FeSbO4 (Cmmm) by DFT (r2SCAN) → maximum first-shell bond length around antimony 2.011 Å
51R-carborundum (R3m, no. 160), +1.5% biaxial strain parallel to (0001) by PET-OMat-S (machine-learned potential) → strain energy Es 8.062 meV per atom, average of the two in-plane principal stresses (tension taken as positive) 7.970 GPa
TaNb5N6 (tantalum niobium nitride) (Imm2, no. 44), -3% strain along [001], no Poisson relaxation by SevenNet-0 (machine-learned potential) → strain energy Es 15.41 meV per atom, uniaxial stress (tension positive) -15.13 GPa
ordered RbCl0.5Br0.5 (P4/mmm, no. 123), -1.5% biaxial strain parallel to (001) by DFT (PBE) (remark: without LO-TO splitting) → highest phonon wavenumber at q = 0 (without LO–TO splitting) 123 cm^-1
RbMnAs3O9 (P-6c2, no. 188) by DFT (r2SCAN) → highest spin magnetic moment among all atomic sites 4.530 Bohr magnetons
LiCo4PBi2 (P4/mmm, no. 123) by WC → net spin moment 0.17 μ_B/atom
AuGaSn (I4mm) by DFT (PBEsol) → N(E) within ~0.2 eV of EF 0.432 states/eV per atom, mean Fermi velocity ⟨vF⟩ 10.61 10⁵ m/s
LaIr5 intermetallic (P6/mmm, no. 191) by DFT (PBEsol) → lowest optical-branch frequency at the BZ center (negative for an imaginary mode) 38.56 cm^-1
Mg2Co3O5 (Imm2) by DFT (r2SCAN) → heat of formation -1.78 eV per atom
TiTaNbCo9 intermetallic (P4mm, no. 99), +1.6% biaxial strain parallel to (100) by MACE-MPA-0 (machine-learned potential) → volume 12.2 Å³ per atom
Na2NiO2 (Cmc21) by r2SCAN0 → calculated minimum direct band gap 4.960 eV
Ta2WMoP4 (tantalum tungsten molybdenum phosphide) (Pmm2, no. 25) by DFT (LDA) → N(E) within ~0.2 eV of EF 0.445 states/eV per atom
SiSe2 (silicon(IV) selenide) (Ibam, no. 72) by r2SCAN+D3(BJ) → harmonic mean of the directional hole effective masses 1.303 m_0
InAsOF5 (C2/m) by DFT (PBEsol) → volume 14.8 Å³ per atom
NiClI, 2D form by DFT (r2SCAN) → highest spin magnetic moment among all atomic sites 1.441 Bohr magnetons
Hf2PtNiGe2 (hafnium platinum nickel germanide) (P-4m2, no. 115), +1% biaxial strain parallel to (001) by GW (G0W0@PBE) → calculated minimum direct band gap 1.103 eV
ordered Ta0.2Nb0.8P (C2/m, no. 12) by DFT (PBEsol) → heat of formation -0.67 eV per atom
Ga4Te2SeS, 2D form, +2.4% equibiaxial in-plane strain by SCAN (remark: doubtful) → IP 5.63 eV
ordered LiCl0.75Br0.25 (R-3m, no. 166) by hybrid DFT (HSE06) → calculated minimum direct band gap 6.297 eV
Al4P3As (R3m), +3% shear strain between [0001] and [11-20] by DFT (PBE) → harmonic mean of the directional hole effective masses 0.338 m_0, strain energy Es 2.407 meV per atom, tangential stress 1.197 GPa
HfNbSe4 (hafnium niobium selenide), 2D form, uniaxial ΔL/L0 = +0.5% along the in-plane direction orthogonal to a shortest lattice vector by WC (remark: doubtful) → N(E) within ~0.2 eV of EF 0.435 states/eV per atom
TlBiS2 (thallium bismuth disulfide) (R-3m, no. 166) by DFT (PBEsol) → lowest optical-branch frequency at the BZ center (negative for an imaginary mode) 43.81 cm^-1
LuGa3O6 (lutetium gallium oxide) (Cm, no. 8) by DFT (PBE) → minimum first-shell coordination distance d_min of Lu 2.128 Å, maximum first-shell bond length around lutetium 2.247 Å
ordered Si2.5Ge0.5N4 (Pm, no. 6), +3% biaxial strain parallel to (001) by GLLB-SC → effective mass of electrons 0.40 m_0